Simulation summary

Within r2SCAN+rVV10, W2S3I2Br2 (space group P1) is found to have a density of 5.514 g/cm3, a lattice constant a of 7.553 angstrom, a lattice parameter b of 9.330 angstrom and a c of 9.384 angstrom.